DFT results

[HSE06+D3(BJ)] ε-GaSe, Bi substitutional on Ga (site 1 of 2), sublattice concentration 1/16 (remark: doubtful: it includes the strain energy of another functional's geometry): substitution energy = 2.46 eV
[LDA] tetragonal NiAgCu2 (I4/mmm), (100) surface, d_slab = 7.5 Å (remark: doubtful): density of states within about 0.2 eV of the Fermi level = 0.604 states/eV per atom
[LDA] monoclinic Ir3Se2Te4 (C2/m): density of states within about 0.2 eV of the Fermi level = 0.194 states/eV per atom
[r²SCAN] IrRh2CoAl4 (R-3m), (11-20) surface, 4.2 Å film: mean distance to the nearest neighbour = 2.522 Å, distance between the film's outermost nuclei = 2.398 Å, shortest distance between two atoms = 2.510 Å
[PBEsol] rhombohedral AgCu2Al4 (R-3m), Hg substitutional on Al (next to 12 Al), sublattice concentration 1/16: density of states within about 0.4 eV of the Fermi level = 0.282 states/eV per atom
[BEEF-vdW] ordered HfSe1.2Te0.8, Br substitutional on Te (site 3 of 4) in a sheet, sublattice concentration 1/8: work function = 4.94 eV
[optB88-vdW] tetragonal Ti2WRu (P4/mmm), (110) surface, d_slab = 6.5 Å (remark: doubtful: it includes the strain energy of another functional's geometry): surface energy = 2.80 J/m2
[r²SCAN] Zr2SnSiTe2 (P-4m2), Ta substituting for Zr, 1 in 8: substitution energy = 2.37 eV
[SevenNet-l3i5+D3(BJ) (machine-learned potential)] Na2PdH4 (I4/mmm), neutral O interstitial, 28-atom cell, from the pure elements: formation energy = -2.02 eV
[PBEsol] LaSn, (001)-cut slab, about 13 Å thick, with europium in place of the outermost lanthanum: spin polarisation near the Fermi level = 38.71 %, largest spin moment on one atom = 6.911 μB
[PBEsol] cubic RbMgCl3 (Pm-3m), neutral interstitial Mg, periodic cell with 40 atoms: calculated widest gap near the Fermi level = 3.610 eV, calculated gap between filled and empty levels = 0.420 eV
[PET-MAD-S 1.6 (machine-learned potential)] rhombohedral Mg3Rh3Ge (R-3m), Zn substitutional on Mg, sublattice concentration 1/12: substitution energy = 0.07 eV
[r²SCAN] tetragonal Pd2Ni (I4/mmm): density of states within about 0.2 eV of the Fermi level = 0.915 states/eV per atom, mean Fermi velocity = 3.931 10⁵ m/s, spin polarisation near the Fermi level = -74.01 %, largest spin moment on one atom = 1.069 μB
[MACE-MPA-0 (machine-learned potential)] tetragonal Sc4FeGa3 (P4/mmm): lowest optical phonon at the zone centre (negative if imaginary) = 67.71 cm⁻¹
[r²SCAN] rhombohedral Ga3VO7 (R3m), Cd substitutional on Ga, sublattice concentration 1/9: lattice constant a = 8.165 Å, lattice constant c = 7.075 Å, mean distance from the doped site to its 5 nearest neighbours = 2.227 Å, change in volume per atom = 2.383 %
[HSE06+D3] monoclinic NbOBr2 (C2), 2D sheet, N = 2 layers: calculated band gap = 1.93 eV